Computed values

a collision-limit estimate on ωB97M-V//PBE0-D3(BJ) run on gas-phase reaction Ga(acnac)3 → Ga(acnac)2 + acnac, acnac: 4-methylamino-3-penten-2-onato (remark: not checked against measurements; the program warned about an electronic state) finished: log₁₀ of the upper-bound high-pressure-limit rate coefficient in s⁻¹ at 200 °C = -22.1, log₁₀ of the upper-bound high-pressure-limit rate coefficient in s⁻¹ at 300 °C = -14.4, log₁₀ of the upper-bound high-pressure-limit rate coefficient in s⁻¹ at 400 °C = -8.9
a collision-limit estimate on CCSD(T)//PBE0-D3(BJ) run on gas-phase reaction ZnCl(NHEt) → ZnCl + NHEt (remark: not checked against measurements) finished: log₁₀ of the upper-bound high-pressure-limit rate coefficient in s⁻¹ at 200 °C = -18.3, log₁₀ of the upper-bound high-pressure-limit rate coefficient in s⁻¹ at 300 °C = -12.0, log₁₀ of the upper-bound high-pressure-limit rate coefficient in s⁻¹ at 400 °C = -7.5
a collision-limit estimate on CCSD(T)//PBE0-D3(BJ) run on gas-phase reaction AlCp3 → AlCp2 + Cp (remark: not checked against measurements) finished: log₁₀ of the upper-bound high-pressure-limit rate coefficient in s⁻¹ at 200 °C = -10.1, log₁₀ of the upper-bound high-pressure-limit rate coefficient in s⁻¹ at 300 °C = -4.9, log₁₀ of the upper-bound high-pressure-limit rate coefficient in s⁻¹ at 400 °C = -1.3
a collision-limit estimate on r²SCAN-D4//PBE0-D3(BJ) run on gas-phase reaction CI2 → CI + I (remark: not checked against measurements; the program warned about an electronic state) finished: log₁₀ of the upper-bound high-pressure-limit rate coefficient in s⁻¹ at 200 °C = -6.6, log₁₀ of the upper-bound high-pressure-limit rate coefficient in s⁻¹ at 300 °C = -2.7, log₁₀ of the upper-bound high-pressure-limit rate coefficient in s⁻¹ at 400 °C = 0.0
a collision-limit estimate on r²SCAN-D4//PBE0-D3(BJ) run on the gas-phase reaction Co(dmp)2 → Co(dmp) + dmp, dmp: 3-dimethylaminopropyl (remark: not checked against measurements; a ground state's spin is unsure) finished: log₁₀ of the upper-bound high-pressure-limit rate coefficient in s⁻¹ at 200 °C = -10.5, log₁₀ of the upper-bound high-pressure-limit rate coefficient in s⁻¹ at 300 °C = -4.6, log₁₀ of the upper-bound high-pressure-limit rate coefficient in s⁻¹ at 400 °C = -0.6
a collision-limit estimate on ωB97M-V//PBE0-D3(BJ) run on the gas-phase reaction TaH2 → TaH + H (remark: not checked against measurements; spin-orbit coupling is treated only roughly; a ground state's spin is unsure) finished: log₁₀ of the upper-bound high-pressure-limit rate coefficient in s⁻¹ at 200 °C = -17.3, log₁₀ of the upper-bound high-pressure-limit rate coefficient in s⁻¹ at 300 °C = -11.6, log₁₀ of the upper-bound high-pressure-limit rate coefficient in s⁻¹ at 400 °C = -7.6
a collision-limit estimate on ωB97M-V//PBE0-D3(BJ) run on gas-phase reaction HfCp(OMe)3 → HfCp(OMe)2 + OMe (remark: not checked against measurements) finished: log₁₀ of the upper-bound high-pressure-limit rate coefficient in s⁻¹ at 200 °C = -32.0, log₁₀ of the upper-bound high-pressure-limit rate coefficient in s⁻¹ at 300 °C = -23.0, log₁₀ of the upper-bound high-pressure-limit rate coefficient in s⁻¹ at 400 °C = -16.7
a collision-limit estimate on PBE0-D3(BJ) run on gas-phase reaction Ti(NMe2)3(OAc) → Ti(NMe2)3 + OAc (remark: not checked against measurements) finished: log₁₀ of the upper-bound high-pressure-limit rate coefficient in s⁻¹ at 200 °C = -30.5, log₁₀ of the upper-bound high-pressure-limit rate coefficient in s⁻¹ at 300 °C = -21.7, log₁₀ of the upper-bound high-pressure-limit rate coefficient in s⁻¹ at 400 °C = -15.5